* adsorbed tungsten atom on freestanding single-layer WSe₂ (2H phase) under a biaxial tensile strain of 2%: HSE06 (remark: the same atoms are lower as another defect; such values missed their lab check) (+/0) CTL above the VBM 0.40 eV, (+/0) CTL below the CBM 1.39 eV, ε(+1/0) − E_vac -5.16 eV, (0/-) CTL above the VBM 1.47 eV, (0/-) CTL below the CBM 0.32 eV, ε(0/-1) − E_vac -4.09 eV
* 2H-WS2 (space group P63/mmc), Mn on W's site: r²SCAN+rVV10 with HSE06 band edges (remark: less sure for a partly filled d or f shell; a charge may not be stable; this method missed its lab check) (-/2-) CTL above the VBM 1.44 eV, (-/2-) CTL below the CBM 0.14 eV
* AlSb (space group F-43m), Si on Sb's site: DD-RSH-CAM + a hydrogenic model with r²SCAN's band mass (remark: spin-orbit coupling matters here, and is left out; this method missed its lab check) (0/-) CTL above the VBM 0.06 eV, (0/-) CTL below the CBM 1.74 eV
* tantalum atom replacing tungsten in a free-standing 2H-WTe₂ monolayer: HSE06 (remark: such values missed their lab check) (0/-) CTL above the VBM 0.44 eV, (0/-) CTL below the CBM 1.08 eV, ε(0/-1) − E_vac -4.55 eV
* monoclinic hafnium dioxide (space group P2₁/c, #14), substitutional lead on the hafnium site (Pb_Hf), in its lowest form at each charge: HSE06 (remark: not checked against measurements) (0/2-) CTL above the VBM 3.20 eV, pressure coefficient of the (0/-2) transition level relative to the valence band maximum 39 meV/GPa, d(E_C − E_T)/dp, 0/-2 level -39 meV/GPa
* interstitial O in amorphous In-Ga-Zn oxide (In:Ga:Zn = 1:4:1), at a site where it rests at charge 0 as a peroxide ion, with O bonded to Ga at 1.92 Å, Ga at 1.95 Å, and O bonded to Ga at 2.03 Å, Zn at 2.06 Å: r2SCAN (remark: a learned potential made the glass; not checked against measurements, and a related check on crystals missed; one site in one model) (0/2-) CTL above the VBM 1.10 eV
* CuAu-ordered GaAlAs₂ (space group P-4m2, #115), substitutional lithium on the aluminum site (Li_Al), an ordered alloy: DD-RSH-CAM (remark: may be too deep) (0/-) CTL above the VBM 0.24 eV, (0/-) CTL below the CBM 1.79 eV, (-/2-) CTL above the VBM 0.59 eV, (-/2-) CTL below the CBM 1.44 eV
* zinc-blende aluminium phosphide (space group F-43m, #216), boron interstitial (Bᵢ): r²SCAN with HSE06 band edges (remark: a lower state may be missing; an unsure finite-size correction) (3+/2+) CTL above the VBM 0.43 eV, (3+/2+) CTL below the CBM 1.85 eV
* HfZrO4 (space group P21), Mg on Zr's site, an ordered alloy: r²SCAN with HSE06 band edges (remark: the host's gap may be too narrow; the carriers probably lie mostly on the host's atoms) (0/2-) CTL above the VBM 1.25 eV, (0/2-) CTL below the CBM 4.46 eV
* 4H-silicon carbide (space group P6₃mc, #186), substitutional nickel on the silicon site (Ni_Si), on the hexagonal site of Si, net spin 1 μB at charge +1 and 2 μB at charge 0: HISS (remark: this method missed its lab check) (+/0) CTL above the VBM 0.46 eV, (+/0) CTL below the CBM 3.23 eV
* interstitial Cu in amorphous Sc₂O₃, mean over cells' lowest sites: DD-PBE0 on r²SCAN geometries (remark: not checked against measurements; a learned potential made the glass) (2+/+) CTL above the VBM 2.60 eV, (+/-) CTL above the VBM 4.53 eV
* O_i defect in amorphous In-Zn oxide, cation ratio In:Zn = 1:3, at a site where it rests at charge 0 as a peroxide ion, with O bonded to Zn at 1.98 Å, Zn at 2.04 Å, Zn at 2.42 Å, and O bonded to Zn at 1.98 Å, Zn at 2.04 Å: HSE06 (remark: a learned potential made the glass; not checked against measurements, and a related check on crystals missed; one site in one model) (0/2-) CTL above the VBM 1.73 eV
* N on As's site in free-standing monolayer arsenene (buckled honeycomb): dielectric-dependent range-separated hybrid r²SCAN (remark: depends on the cell's size; such values missed their lab check) (0/-) CTL above the VBM 2.80 eV, (0/-) CTL below the CBM 0.29 eV, ε(0/-1) − E_vac -3.50 eV
* β-silicon nitride (space group P6₃/m, #176), gold interstitial (Auᵢ): DD-RSH-CAM (remark: a lower state may be missing; spin-orbit coupling matters here, and is left out; less sure for a partly filled d or f shell; a charge may not be stable; the carriers may be the host's own; this method missed its lab check) (2+/+) CTL above the VBM 0.07 eV, (2+/+) CTL below the CBM 6.82 eV
* GaAl₇N₈ (space group Cm, #8), substitutional ruthenium on the gallium site (Ru_Ga), an ordered alloy: r²SCAN with HSE06 band edges (remark: less sure for a partly filled d or f shell; the host's gap may be too narrow) (-/2-) CTL above the VBM 4.30 eV, (-/2-) CTL below the CBM 0.92 eV
* Zn₄SeS₃ (space group P-43m, #215), substitutional arsenic on the selenium site (As_Se), an ordered alloy: DD-RSH-CAM (remark: a charge may not be stable; this method missed its lab check) (3+/2+) CTL above the VBM 0.22 eV, (3+/2+) CTL below the CBM 3.48 eV, (2+/+) CTL above the VBM 0.23 eV, (2+/+) CTL below the CBM 3.47 eV
* wurtzite aluminum nitride, nitrogen vacancy defect (Vac_N), in its lowest form at each charge: r2SCAN (remark: not checked against measurements) (+/0) CTL above the VBM 3.62 eV, pressure coefficient of the (+1/0) transition level relative to the valence band maximum 0 meV/GPa, d(E_C − E_T)/dp, +1/0 level 42 meV/GPa
* zinc-blende SiGe (space group F-43m), C on Si's site next to a vacancy of Si, an ordered alloy, net spin 1 μB at charge +1 and 0 μB at charge 0: HSE06 (remark: the same atoms are lower as another defect; the spin is unsure; may be a broken-symmetry spin state) (+/0) CTL above the VBM 0.10 eV, (+/0) CTL below the CBM 0.99 eV
* ZnInGaO₄ (indium gallium zinc oxide) (space group R3m, #160), substitutional germanium on the gallium site (Ge_Ga): DD-RSH-CAM + a hydrogenic model with r²SCAN's band mass (remark: the host's gap may be too wide; this method missed its lab check) (+/0) CTL above the VBM 4.44 eV, (+/0) CTL below the CBM 0.03 eV
* alpha-stannous oxide, substitutional phosphorus on the tin site (P_Sn): r²SCAN+rVV10 with HSE06 band edges + a hydrogenic model with r²SCAN's band mass (remark: an unsure finite-size correction; this method missed its lab check) (+/0) CTL above the VBM 0.26 eV, (+/0) CTL below the CBM 0.01 eV
* cubic SrTiO3 (space group Pm-3m), Mo on Ti's site: HSE06 (remark: less sure for a partly filled d or f shell; a charge may not be stable; the host's gap is unsure) (2+/+) CTL above the VBM 2.49 eV, (2+/+) CTL below the CBM 0.84 eV, (+/0) CTL above the VBM 2.72 eV, (+/0) CTL below the CBM 0.62 eV, (0/-) CTL above the VBM 2.88 eV, (0/-) CTL below the CBM 0.45 eV
* Si2ON2 (space group Cmc21), Pd on Si's site: G0W0 from r²SCAN + r²SCAN relaxation energies (remark: less sure for a partly filled d or f shell; the host's gap may be too narrow; a doubtful quasiparticle; not converged with the cell's size; not checked against measurements) (+/0) CTL above the VBM 1.49 eV
* GeAsSe (space group Pnna, #52), chlorine interstitial (Clᵢ): HSE06 (remark: a lower state may be missing; this method missed its lab check) (+/-) CTL above the VBM 1.43 eV, (+/-) CTL below the CBM 0.88 eV
* hexagonal gallium(III) nitride, molybdenum interstitial (Moᵢ), net spin 2 μB at charge +4 and 3 μB at charge +3, in a metastable form at charge +4: r2SCAN (remark: one charge would lose its carrier to a band; this method missed its lab check) (4+/3+) CTL above the VBM -0.08 eV, (4+/3+) CTL below the CBM 2.44 eV
* added ruthenium atom in borosilicate glass with B:Si = 4:15, mean over cells' lowest sites: r²SCAN+rVV10 on r²SCAN geometries (remark: not checked against measurements; the glass is a bond-switching model) (2+/+) CTL above the VBM 1.10 eV, (+/0) CTL above the VBM 3.41 eV, (0/-) CTL above the VBM 4.28 eV
* interstitial Ni in amorphous Si₃N₄, mean over cells' lowest sites: r²SCAN+rVV10 on r²SCAN geometries (remark: not checked against measurements; a learned potential made the glass; the guest binds to a flaw of the glass in some cells; charge or spin leaves the guest in some cells) (0/-) CTL above the VBM 2.20 eV
* nitrogen substituting for oxygen in amorphous indium gallium zinc oxide (In:Ga:Zn = 1:2:1), at an O site originally bonded to Ga at 1.84 Å, Zn at 1.88 Å, Ga at 1.88 Å: r2SCAN (remark: a learned potential made the glass; not checked against measurements, and a related check on crystals missed; one site in one model; may include the glass's own relaxation) (+/-) CTL above the VBM 1.35 eV
* c-BAs, substitutional Zn on the B site: r²SCAN with HSE06 band edges (remark: this method missed its lab check) (0/-) CTL above the VBM 0.26 eV, (0/-) CTL below the CBM 1.57 eV
* CuAu-I ordered InGaAs2 (space group P-4m2), Ir on Ga's site, net spin 0 μB at charge +2 and 1 μB at charge +1: DD-r²SCAN (2+/+) CTL above the VBM 0.08 eV, (2+/+) CTL below the CBM 0.57 eV
* tetragonal BaTiO3 (space group P4mm), interstitial Si: DD-RSH-CAM (remark: the perfect host is probably unstable at 0 K; a lower state may be missing; a charge may not be stable; this method missed its lab check) (4+/3+) CTL above the VBM 4.25 eV, (4+/3+) CTL below the CBM 0.10 eV, (3+/2+) CTL above the VBM 4.35 eV, (3+/2+) CTL below the CBM 0.01 eV
* Zr adatom defect on a suspended 1T-ZrS₂ monolayer: HSE06 (remark: such values missed their lab check) (0/-) CTL above the VBM 1.74 eV, (0/-) CTL below the CBM 0.32 eV, ε(0/-1) − E_vac -5.37 eV, (-/2-) CTL above the VBM 2.09 eV, (-/2-) CTL below the CBM -0.03 eV, ε(-1/-2) − E_vac -5.02 eV
* 2H-molybdenum diselenide (space group P6₃/mmc, #194), substitutional arsenic on the molybdenum site (As_Mo): G0W0 from r²SCAN + r²SCAN+rVV10 relaxation energies (remark: not converged with the cell's size; not checked against measurements) (0/-) CTL above the VBM 0.57 eV